[rMS-RPBEl] LiMgBN₂(100) surface [I-4m2], 15.1 Å film: electron affinity = 1.68 eV
[PBEsol+SOC] TiNiCo₆ [Fm-3m] (remark: doubtful: it includes the strain energy of another functional's geometry): energy of mixing from TiCo3 and NiCo3 in the Pm-3m structure = 61.71 meV/atom
[r2SCAN] InGa₄AlAs₆ [P3]: electron effective mass = 0.06 electron masses
[optPBE-vdW] ordered In₀.₅Ga₀.₅AlO₃ [R3m], point defect Mg_{Ga}, 1 in 4 (remark: doubtful: it includes the strain energy of another functional's geometry): substitution energy = -0.26 eV
[PBEsol] ordered In₀.₂₅Al₀.₇₅N(11-20) surface [R3m], 4.8 Å film: electron affinity = 4.17 eV
[LDA] KLiRhF₆ [P312]: largest spin moment on one atom = 0.679 μB
[r2SCAN] WB₄ [P6₃/mmc], neutral point defect Bᵢ, 40-atom cell, W-rich: formation energy = 4.18 eV
[HSE06] Sr3Pt8Zn [Cm], neutral Sr vacancy (next to 12 Pt and 4 Sr), 36-atom cell: density of states within about 0.4 eV of the Fermi level = 0.391 states/eV per atom
[HSE06] Hf₆AuAs₂ [P-62m] (remark: doubtful: it includes the strain energy of another functional's geometry): formation energy = -0.67 eV per atom
[PBE0] ordered Mg₀.₂Zn₀.₈S₀.₈Te₀.₂ [R3m], point defect Sb_{S} (site 3 of 4), 1 in 16 (remark: doubtful: the run may have ended in a false, metastable or unconverged electronic or spin state): computed widest gap near the Fermi level = 1.267 eV, net spin moment of the cell = 0.000 μB, largest spin moment on one atom = 0.220 μB
[HSE06] NiTa₂O₆ [P4₂/mnm], point defect Ga_{Ni}, 1 in 4: computed widest gap near the Fermi level = 3.378 eV, computed gap between filled and empty levels = 0.000 eV, net spin moment of the cell = 5 μB, largest spin moment on one atom = 1.720 μB
[LDA] 2H-AlP(11-20) surface, 11.6 Å film: electron affinity = 4.09 eV
[PBEsol] SrFeO₂Cl [C2/m] (remark: not the ground state): magnetic moment = 0.78 μB per atom
[PET-OMat-S (machine-learned potential)] Mg2Y3Ag [P4/mmm], neutral Mg vacancy, 24-atom cell, from the pure elements: formation energy = 1.43 eV
[HSE06] YPd₂Zn₄(100) surface [P4₂/mnm], 3.7 Å film: computed band gap = 0.00 eV
[PBEsol] Ti3AuN [Cmcm]: density of states within about 0.4 eV of the Fermi level = 0.756 states/eV per atom